the RPA on the spins' coupling (on r2SCAN+U's orbitals) run on CrOF (space group Pmn21) finished: lead of parallel spins by the RPA = -10 meV per magnetic atom
the RPA on the spins' coupling (on r2SCAN+U's orbitals) run on VTe (space group P63/mmc) finished: lead of parallel spins by the RPA = -140 meV per magnetic atom
the RPA on the spins' coupling (on r2SCAN+U's orbitals) run on NaMn2NS (space group P4mm, No. 99) finished: lead of parallel spins by the RPA = -415 meV per magnetic atom
the RPA on the spins' coupling (on r2SCAN+U's orbitals) run on Co3MnO4 (space group Pmn21, No. 31) finished: lead of parallel spins by the RPA = -89 meV per magnetic atom, coupling across one anion by the RPA = -14.9 meV
the RPA on the spins' coupling (on r2SCAN+U's orbitals) run on Pb2Mo2O(P2O7)2 (space group P-1) finished: lead of parallel spins by the RPA = -139 meV per magnetic atom, coupling across one anion by the RPA = -139.0 meV
the RPA on the spins' coupling (on r2SCAN+U's orbitals) run on Mn4GeSe2 (space group I4/mmm, No. 139) finished: lead of parallel spins by the RPA = -398 meV per magnetic atom
the RPA on the spins' coupling (on r2SCAN+U's orbitals) run on LaNdMn2As2Te2 (space group Pmm2, No. 25) finished: lead of parallel spins by the RPA = -267 meV per magnetic atom
the RPA on the spins' coupling (on r2SCAN+U's orbitals) run on Ni3Mo5Cl24 (space group P-31m, No. 162), u: 6.0 finished: lead of parallel spins by the RPA = -70 meV per magnetic atom
the RPA on the spins' coupling (on r2SCAN+U's orbitals) run on Fe2OF4 (space group P21/c, No. 14) finished: lead of parallel spins by the RPA = -140 meV per magnetic atom
the RPA on the spins' coupling (on r2SCAN+U's orbitals) run on Al2VO4 (space group P4122, No. 91) finished: lead of parallel spins by the RPA = -241 meV per magnetic atom
the RPA on the spins' coupling (on r2SCAN+U's orbitals) run on ordered Sr0.25Ca0.75CrO2 (space group Pmm2, No. 25) finished: lead of parallel spins by the RPA = -245 meV per magnetic atom
the RPA on the spins' coupling (on r2SCAN+U's orbitals) run on AgFe2OF5 (space group Pmma, No. 51) finished: lead of parallel spins by the RPA = -154 meV per magnetic atom
the RPA on the spins' coupling (on r2SCAN+U's orbitals) run on CaCrSi2O6 (space group C2/c) finished: lead of parallel spins by the RPA = -21 meV per magnetic atom
the RPA on the spins' coupling (on r2SCAN+U's orbitals) run on La5Cr5O14 (space group C2/c, No. 15) finished: lead of parallel spins by the RPA = -201 meV per magnetic atom
the RPA on the spins' coupling (on r2SCAN+U's orbitals) run on CsLiMn2P2 (space group P4/nmm) finished: lead of parallel spins by the RPA = -403 meV per magnetic atom
the RPA on the spins' coupling (on r2SCAN+U's orbitals) run on CsCr2OsO6 (space group P6322, No. 182) finished: lead of parallel spins by the RPA = -33 meV per magnetic atom